{"formula": "Y on the Hf sublattice at the (011) twin boundary of monoclinic HfO2", "case": "substituting for Hf 3.0 Å from the boundary plane, charge -1, one solute atom per 1.13 nm²", "xc": "r2SCAN", "remark": "not checked against measurements; no finite-size charge correction; the two grains differ in potential", "E_seg relative to a substitutional site in bulk HfO2 (negative if bound) [eV]": -0.54}